Simulation summary

We ran DFT-r2SCAN on NiPt3 in C2/m, #12 and found that its calculated band gap is 0.00 eV.
We ran DFT-HSE06 on Zr5CS5 in C2/m and found that its calculated band gap is 0.00 eV.